With HISS, we obtain for tellurium at the oxygen position in monoclinic HfO2 (3-coordinate O site, mean O–Hf bond length 2.08 Å, spin-only moments 0 μB (charge +2) and 1 μB (charge +1)) (remark: it has rearranged away from the named sites; one charge is never the lowest (negative U)) a ΔQ (+2/+1) of 5.88 amu^½ Å and a maximum ionic displacement between the +2 and +1 charge states of 0.36 Å.